DFT results

Q: What does transition-state theory on r²SCAN+rVV10 give for the reaction Cr(CO)6 → Cr(CO)5* + CO (neutral ligand's displacement) on hydroxylated monoclinic-phase HfO2 (-111), OH site density 2.3 per nm² terminal plus 2.3 per nm² bridging (1.31 nm² surface cell) (remark: not checked against measurements; a more strongly bound state lies off this path; the barrier may be largely the molecule's release from another site)?
A: The common logarithm of the rate constant in s⁻¹ for the adsorbed reactant to cross the barrier at 100 °C is -6.9, the common logarithm of the rate constant in s⁻¹ for the adsorbed reactant to cross the barrier at 200 °C is -2.5, the common logarithm of the rate constant in s⁻¹ for the adsorbed reactant to cross the barrier at 300 °C is 0.4 and the common logarithm of the rate constant in s⁻¹ for the adsorbed reactant to cross the barrier at 400 °C is 2.4.

Task: estimate the DFT-PBEsol result for the band of the Si-O stretch of OH bonded to Si (mixed with the motion of the slab's own bonds; the higher in wavenumber of 2 such; 2 modes per cell) at the reacting site after the step Ru(chd)(CO)3 → Ru(chd)(CO)2* + CO (chd = 1,3-cyclohexadiene) on hydroxylated (101) face of α-cristobalite SiO2 with 4.9 OH nm⁻² present as single silanols (cell area 1.6 nm²) (remark: such values missed their lab check in r2SCAN+rVV10; the product may have lower forms).
Answer: intensity-weighted ⟨ν̃_harm⟩ 955 cm-1